First-principles data

r2SCAN+rVV10 gives iron tantalum telluride (FeTaTe4) (C2/m) an energy cost of exfoliation per unit area (ΔE_exf) of 23.6 meV/Å^2, an E_exfoliation of 91 meV/atom, a work function of the layer of 4.68 eV, a layer thickness between outermost atomic planes of 3.99 Å and a d_interlayer (bulk) of 6.67 Å.
r2SCAN+rVV10 gives CaBi2F12 (P-1) an energy cost of exfoliation per unit area (ΔE_exf) of 19.1 meV/Å^2, an E_exfoliation of 33 meV/atom and a monolayer E_vac − E_VBM of 11.13 eV.
r2SCAN+rVV10 gives ordered SnTe0.5S1.5 (C2/m) an energy cost of exfoliation per unit area (ΔE_exf) of 16.3 meV/Å^2, an E_exfoliation of 67 meV/atom and a monolayer E_vac − E_VBM of 6.21 eV.
r2SCAN+rVV10 predicts that Nb1 S1 Se1 (R3m) has an energy cost of exfoliation per unit area (ΔE_exf) of 22.3 meV/Å^2, an E_exfoliation of 74 meV/atom, an E_exf (lower-energy stacking) of 23.1 meV/Å^2 and a ΔV_vac across the monolayer of 0.25 eV.
r2SCAN+rVV10 predicts that platinum vanadium selenide (PtV2Se6) (C2/m) has an energy cost of exfoliation per unit area (ΔE_exf) of 23.3 meV/Å^2, an E_exfoliation of 84 meV/atom, a work function of the layer of 5.58 eV, a layer thickness between outermost atomic planes of 3.29 Å and a d_interlayer (bulk) of 5.73 Å.
r2SCAN+rVV10 gives Ba1 Cl1 S1 Tl1 (R3m) an energy cost of exfoliation per unit area (ΔE_exf) of 19.3 meV/Å^2, an E_exfoliation of 84 meV/atom, a rigid-layer exfoliation energy of 24.1 meV/Å^2 and an E_exf (lower-energy stacking) of 20.3 meV/Å^2.
r2SCAN+rVV10 gives manganese molybdenum selenide (MnMoSe4) (Cm) an energy cost of exfoliation per unit area (ΔE_exf) of 22.1 meV/Å^2, an E_exfoliation of 75 meV/atom, a monolayer E_vac − E_VBM of 5.31 eV and a χ (monolayer) of 5.02 eV.
r2SCAN+rVV10 predicts that lithium plutonium iodide (Li2PuI6) (P-31m) has an energy cost of exfoliation per unit area (ΔE_exf) of 12.1 meV/Å^2, an E_exfoliation of 63 meV/atom and a monolayer E_vac − E_VBM of 6.73 eV.